Formula & Symmetry & Case & Theory & Remark & Result \\
\hline
(101) surface of α-cristobalite SiO2 with 4.9 single Si-OH groups per nm² & - & reaction aniline → NHPh* + H* (by N-H scission, opening one of the surface's Si-O bonds), 1.63 nm² supercell & r2SCAN+rVV10 & - & H-O distance at the transition state (a bond that the reaction forms) 1.16 Å; N-Si distance at the transition state (a bond that the reaction forms) 1.87 Å; N-H distance at the transition state (a bond that the reaction breaks) 1.31 Å; O-Si distance at the transition state (a bond that the reaction breaks) 2.09 Å; lower bound on the transition state's imaginary frequency 829 cm-1 \\
aqueous [Bi(NH3)6(H2O)]³⁺ & - & capped octahedral, singlet & B3LYP-D4/C-PCM with no outer waters & - & shortest bond length from Bi to ammonia 2.486 Å; longest bond length from Bi to ammonia 2.622 Å; bond length from Bi to water 2.759 Å \\
Pca2₁ Hf0.5Zr0.5O2 with an uncompensated oxygen-vacancy concentration of 1.56% of the O sublattice & - & biaxially strained (+2%) (111) film, one Hf16Zr16O63 special quasi-random supercell, monodomain state, direction 1 the long axis and direction 3 the polar axis, with P measured from fluorite & LDA & not checked against measurements & elastic constant C11 357 GPa; elastic constant C22 382 GPa; elastic constant C33 364 GPa; elastic constant C23 121 GPa; elastic constant C13 106 GPa; elastic constant C12 136 GPa \\
zincblende gallium(III) phosphide & F-43m, No. 216 & substitutional silicon impurity at the gallium site (Si_Ga), optimal growth conditions for doping, Si at -0.25 eV and Ga at -0.94 eV on a chemical-potential scale where the pure elements are 0 & r2SCAN with HSE06 band edges & not converged with the cell's size; not checked against measurements & formation energy with Fermi level at valence band top (charge 0) 1.19 eV \\
adsorbed CHNC on Rh(111) & - & - & RPBE//rev-vdW-DF2 & the same calculation in rev-vdW-DF2 missed its lab check & formation energy (against CH4(g), NH3(g) and H2(g)) 4.55 eV \\
SiO2-covered 4H-SiC(11-20) & - & Si atom (bonded to 3 O at 1.63 to 1.64 Å and 1 Si at 2.46 Å; 1.4 Å from the defect's centre; 3.8 Å into the amorphous SiO2 from the interface) at an O vacancy (charge 0; 4.0 Å into the amorphous SiO2 from the interface) in a stack & HSE06 ΔSCF & atoms' shifts narrowly missed their lab check; one small model of the interface; the frozen core made Si's shifts 12% too large in test molecules; includes this model's interface dipole & core-level Si 2p binding-energy shift (relative to the mean line inside the 4H-SiC without the defect) 1.94 eV \\
adsorbed OH on the Si-terminated (111) surface of CoSi2 at a preadsorbed Si coverage of 16.1 atoms nm⁻² & - & surface cell area 1.12 nm² & RPBE//rev-vdW-DF2 & the same calculation in rev-vdW-DF2 missed its lab check on clean surfaces & formation energy (against H2O(g) and H2(g)) -0.76 eV; change in adsorption energy from the clean surface (positive if weaker) -0.38 eV \\
gas-phase ion-pair formation e⁻ + TaEtCl3 → TaEtCl2⁺ (rearranged) + Cl⁻ + e⁻ & - & - & B2GP-PLYP-D3(BJ)//ωB97X-D3(BJ) & not checked against measurements & thermochemical threshold energy at 0 K 7.80 eV \\
gaseous Zr(OEt)4 & - & name: tetraethoxozirconium & B2GP-PLYP-D3(BJ)//ωB97X-D3(BJ) & not checked against measurements; the ion is at best metastable & adiabatic electron affinity -0.57 eV; anion vertical detachment energy 0.92 eV \\
1.5×10²¹ cm⁻³ B-doped Si3Ge (P-4m2 host, Si-site dopant fraction 4.17%) & - & ordered alloy, periodic array of neutral dopants, site beside 4 Si, at the undoped r2SCAN lattice, site symmetry -42m, no spin-orbit coupling & r²SCAN & not checked against measurements; another form is close in energy, and other methods may prefer it & shift of the valence band edge on doping (aligned at the host's cores) 0.143 eV; spectral weight kept by the valence band edge 99 %; share of the valence band edge on B 3.6 %; shift of the conduction band edge on doping (aligned at the host's cores) 0.046 eV; spectral weight kept by the conduction band edge 99 %; share of the conduction band edge on B 0.0 % \\
tetragonal barium titanium oxide & - & substitutional ruthenium impurity at the barium site (Ru_Ba) & r²SCAN & the perfect host is probably unstable at 0 K & distance from the Ru atom to its nearest neighbour, O (charge -2) 2.09 Å; displacement of the Ru atom from the lattice site (charge -2) 1.69 Å \\
t-phase (P42/nmc) HfO2 with 12.5% Ce substitution on the cation sublattice in a clustered, adjacent-site configuration & - & variable-cell relaxation to zero stress, Hf28Ce4O64 supercell & r2SCAN+rVV10 & the tetragonal cell is distorted, and is tetragonal only on average & mean Bader charge of Ce 2.42 e; mean Bader charge of Hf 2.73 e; mean Bader charge of O -1.35 e \\
the reaction MoNCl2* + H* → MoNCl* + HCl* on Mo/N-terminated β-Mo2N(001) & - & - & rev-vdW-DF2 & this method puts whole depositions too far uphill & reaction energy (each species adsorbed separately) 1.78 eV \\
thermal ALD of TiAl on Al-terminated γ-TiAl(110) from Ti(N(CH3)2)2Cl2, then AlH3(N(CH3)3) & - & doses: 10 Pa for 2 s then 100 Pa for 10 s, with 5 s purges & a mean-field microkinetic model on rev-vdW-DF2 (worse than guessing on published processes) & this model missed its lab check; growth from the precursor alone may be false; the model has no sink for the precursor's carbon, so any that stays limits growth; some by-products' volatility is assumed; saturation is unsure, as dense layers rebuild the surface; growth, off the film's composition, with solid AlN favoured; the co-reactant alone keeps depositing its own metal & net Al growth per cycle (200 °C) 1.7 atoms/nm²; net Ti growth per cycle (200 °C) 0.58 atoms/nm² \\
bare Ge(001)-2×1 surface & - & reaction Sn (adatom) + Ge (top layer) → Sn (top layer) + Ge (adatom) (an adatom's exchange into the top layer), 2.56 nm² surface cell & rev-vdW-DF2//r2SCAN+rVV10 & not checked against measurements; its electronic state is in doubt & activation barrier 0.60 eV; reverse barrier 0.34 eV \\
zirconium-doped wurtzite Al0.75Sc0.25N (6.25% of the cation sites) with 2.08% compensating cation vacancies & - & (0001) film, equibiaxial strain +2%, one SQS realization (Al32Sc12Zr3N48), single polarization domain & r2SCAN+rVV10 & functionals disagree widely & clamped-ion piezoelectric constant e33 -0.28 C/m²; internal-strain part of the piezoelectric constant e33 3.56 C/m² \\
the reaction CCHCHCC* → CHCHCC* + C* on Al/Rh-terminated RhAl(110) & - & - & optB88-vdW//rev-vdW-DF2 & the same calculation in rev-vdW-DF2 missed its lab check; the barrier may be too low, as DFT didn't follow the whole path & activation barrier from the adsorbed reactant 2.05 eV \\
Si–Si bond-breaking reaction between HF and the silicon model molecule SiH3-SiH3 in H2O solution & - & 3 additional explicit water molecules, 1 M etchant, associative mechanism & LC-ωPBE-D3(BJ)/SMD//B3LYP-D4 & this method missed its lab check; the change with temperature is unreliable & log10 of the Eyring rate per bond in s⁻¹ (80 °C, 1 mol/L of etchant) -6.2 \\
NH2/NH-terminated amorphous Si3N4 (4.3 NH2/nm², 4.3 NH/nm²) & - & reaction N-H* + Ru(EtCp)(NC4H4) → N-Ru(EtCp)* + pyrrole (Ru(EtCp)(NC4H4) = (ethylcyclopentadienyl)(pyrrolyl)ruthenium) at a full inhibitor layer of acetylacetone (enol) (bound by Hacac + NH2* → C5H7O2* + NH3; 3.4 per nm²), surface cell area 1.16 nm², p = 10 Pa & transition-state theory on rev-vdW-DF2//r2SCAN+rVV10 & not checked against measurements; from a constrained structure, not a true saddle; its edge-sharing tetrahedra may be unusually reactive; one patch of a glass that a learned potential made; the slab has a lower form; with estimated vibrations & Arrhenius activation energy of the reaction from the adsorbed state (250 °C) 5.79 eV; log10 of the rate constant of the reaction from the adsorbed state in s⁻¹ (250 °C) -43.5; log10 of the reaction probability per collision (250 °C) -56.4 \\
polar o-Hf0.5Zr0.5O2 with 6.25% of the cations replaced by La and 1.56% of the O sites left vacant as compensation & - & (001)-oriented film at +2% biaxial strain, single Hf15Zr15La2O63 special quasirandom structure, lowest unconstrained polarization-switching path found for 32 formula units & HSE06 on r2SCAN+rVV10 geometries & - & calculated band gap (at the transition state) 4.98 eV \\
bare TiN(100) & - & surface Ti atom (bonded to 5 N, and to C of the adsorbate; 0.1 Å below the adsorbate-free surface's top heavy atom) beside reacted SiMe3Cl (split into C3H9Si (on N and Ti) and Cl (on Ti)), coverage 0.86 per nm² & PBEsol ΔSCF on r2SCAN+rVV10 geometries & its lab check passed, but had no case like this; other products may be lower & core-level Ti 2p3/2 binding-energy shift (relative to the substrate's own line) -0.03 eV \\
molybdenum monophosphide & P-6m2, No. 187 & freestanding 1.11 nm thick membrane with (0001) surface orientation, made, thickness 7 atomic layers, two Mo-terminated surfaces, plus an ordered top-side O adlayer, areal density 5.5 at./nm² & r²SCAN & this method missed its lab check on elements' work functions & work function (mean of the top and bottom faces) 4.50 eV \\
reaction TiI4* + Al* → TiI3* + AlI* on Al-terminated Al3Ti(110) & - & - & optB88-vdW//rev-vdW-DF2 & the same calculation in rev-vdW-DF2 missed its lab check & activation barrier from the separately adsorbed reactants 0.28 eV \\
first transition state in the aqueous cleavage of the Si-Si bond of Si(OH)F-Si on an edge of a ten-atom cage cut from silicon and capped with H, as on a (100) face (a cluster model of silicon) by F⁻ & - & 3 further explicit waters, etchant at 1 mol/L, associative path; at this point: Si-F forms & ωB97M-V/SMD//B3LYP-D4 & - & Si-Si Wiberg bond order (bond to the leaving group) 0.91; intrinsic atomic orbital charge on the central Si 1.18 e; intrinsic atomic orbital charge on the leaving Si -0.02 e; Si-F Wiberg bond order (forming bond) 0.15 \\
three-N-backed Al dangling-bond trap near Si3N4 on polar-face Al0.25Ga0.75N & - & 0.7 Å into the Al0.25Ga0.75N from interface 1, the metal face, (0001), of Al0.25Ga0.75N against Si3N4, total charge 0, reaction: Al-H + H′2 → Al-H′ + HH′ & r2SCAN+rVV10 + transition-state theory with a kT/h prefactor & one path at one site in one model; more than one step, with one saddle converged; not checked against measurements & log10 of the zero-point-corrected forward rate per second (at 125 °C) 1.5; log10 of the zero-point-corrected forward rate per second (at 400 °C) 6.4; log10 of the zero-point-corrected reverse rate per second (at 125 °C) 1.5; log10 of the zero-point-corrected reverse rate per second (at 400 °C) 6.4 \\
the reaction Al(CH3)2Cl2* → Al(CH3)Cl2* + CH3* on Al-terminated Al3Ta(110) & - & - & harmonic transition-state theory on rev-vdW-DF2 & this method missed its lab check on barriers; a lower path, on which other bonds change too, may exist & log10 of the forward rate constant in s⁻¹ (200 °C) 1.6; log10 of the forward rate constant in s⁻¹ (300 °C) 3.6; log10 of the forward rate constant in s⁻¹ (400 °C) 5.0; log10 of the backward rate constant in s⁻¹ (300 °C, per site at unit coverages) -0.6 \\
a Si dangling bond (backed by one Ge, one O and one Si) with P in place of the Si near the interface of HfO2/SiO2 on Si0.75Ge0.25(001) strained to Si & - & 0.6 Å into the Si0.75Ge0.25 from interface 1, the upper (001) face of Si0.75Ge0.25 against SiO2 & HSE06 & one site in one model; not checked against measurements & passivation reaction energy (negative if exothermic) exchanging atoms with black P and Si (Fermi level at mid-gap of Si0.75Ge0.25) -0.30 eV \\
bare Ru(0001) & - & O atom (in MoO2; bonded to Mo) of the adsorbed product of the step MoO2Cl* → MoO2* + Cl* (earlier: MoO2Cl2 dissociates at its bond to Cl), coverage 0.99 per nm² & PBEsol ΔSCF on r2SCAN+rVV10 geometries & its lab check passed, but had no case like this; the product may have lower forms & core-level O 1s binding energy (from the Fermi level, calibrated to one measured line) 529.11 eV \\
solute Cl atom at the [1-10] symmetric tilt CSL boundary Σ19(331) in FCC Cu & - & A = 1.11 nm² per solute & GGA-PBEsol & only its sign in r2SCAN was checked against measurements & Rice-Wang change in the work of separation per solute atom (negative if embrittling) (solute left where the cleavage finds it) -2.60 eV \\
(110) face of CsCl-type RuSi with an isolated O adatom in each surface cell & - & surface cell area 96 Å² & r2SCAN + Boltzmann transport & this method missed its lab check on pure metals; a wider cell would probably scatter more & diffuseness 1 - p of electron scattering (share of drift momentum lost, 0 if specular) 0.372; added resistivity times thickness per surface of a thick film (averaged over current directions) 12.21 μΩ cm nm; added resistivity times thickness per surface of a thick film (current along [001]) 6.51 μΩ cm nm; added resistivity times thickness per surface of a thick film (current along [1-10]) 18.14 μΩ cm nm; diffuse-scattering cross-section per defect 9.4 Å²; rise in resistivity times thickness over the clean surface's, scaled to one defect per nm² 3.09 μΩ cm nm \\
wurtzite-type Al0.83Sc0.17N with gallium substituted on 8.33% of the cation sites & - & 0 GPa, Al36Sc8Ga4N48 quasirandom supercell, single configuration, one polar domain & LDA & not checked against measurements & elastic constant C11 342 GPa; elastic constant C12 151 GPa; elastic constant C13 130 GPa; elastic constant C33 278 GPa; elastic constant C44 102 GPa \\
amorphous In-Ga-Zn oxide (In:Ga:Zn = 5:1:6) & - & O atom (bonded to 2 In and 2 Zn; 2.66 Å from the defect) at an O vacancy holding two H (charge 0; as two H on metals; the missing O was bonded to 1 In and 3 Zn; nearest metals Zn at 1.9 Å, Zn at 1.9 Å, In at 2.1 Å, Zn at 2.2 Å and In at 3.6 Å) & LAK on r2SCAN geometries & such values missed their lab check; a learned potential made the glass & quadrupole coupling C_Q of ¹⁷O 1.43 MHz \\